First-principles data

Ag1 Co1 Er1 in Imma, at the lattice parameters of ErCoZn by GGA-PBEsol => ⟨dNN⟩ 2.634 Å, Ag-site bond length averaged over the 6 nearest neighbours 2.557 Å
Al4 Ru1 Y5 in P4/mmm, at the lattice parameters of Sc5RuAl4 by r²SCAN => ⟨dNN⟩ 2.879 Å, mean radius of the first coordination shell around the yttrium site 2.986 Å
zinc blende BeS, uniaxially strained by +2% along [001], zero transverse strain by r²SCAN => ⟨dNN⟩ 2.124 Å, min. S–1NN distance 2.124 Å, maximum distance from S to its first-shell neighbors 2.124 Å
HgSnN2 in I-42d, on the lattice of CdSnN2 by r²SCAN => ⟨dNN⟩ 2.110 Å, Hg-site bond length averaged over the 4 nearest neighbours 2.294 Å
Nb2 O7 Sr2 in C2/m, at the lattice parameters of Ca2Nb2O7 by r²SCAN => ⟨dNN⟩ 1.924 Å, Sr-site bond length averaged over the 6 nearest neighbours 2.384 Å
Ni1 Si1 Zr1 in Pnma, at the lattice parameters of ZrPtSi by r²SCAN => ⟨dNN⟩ 2.543 Å, Ni-site bond length averaged over the 4 nearest neighbours 2.480 Å
Au2 Mg1 Sn2 Sr1 in P-3m1, at the lattice parameters of SrMgAu2Ga2 by r²SCAN => ⟨dNN⟩ 2.765 Å, Sn-site bond length averaged over the 7 nearest neighbours 2.900 Å
Ga2 In1 N5 Sc2 in C2/m, at the lattice parameters of Sc2InAl2N5 by r²SCAN => ⟨dNN⟩ 2.126 Å, Ga-site bond length averaged over the 6 nearest neighbours 2.143 Å
Co1 Fe2 Si1 in F-43m, at the lattice parameters of Fe2CoGe by r²SCAN => ⟨dNN⟩ 2.465 Å, Si-site bond length averaged over the 8 nearest neighbours 2.465 Å
Ga5 Rh4 Ru1 in P4/mmm, at the lattice parameters of RuRh4Al5 by r²SCAN => ⟨dNN⟩ 2.559 Å, mean radius of the first coordination shell around the gallium site 2.668 Å
Ni3 Si1 in Pm-3m, shear strain of +4.5% between the [110] and [001] directions by r²SCAN => ⟨dNN⟩ 2.411 Å, min. Si–1NN distance 2.411 Å, maximum distance from Si to its first-shell neighbors 2.489 Å
Ba1 Ir1 O6 Sn1 in P312, at the lattice parameters of BaIrGeO6 by r²SCAN => ⟨dNN⟩ 2.002 Å, Sn-site bond length averaged over the 6 nearest neighbours 2.028 Å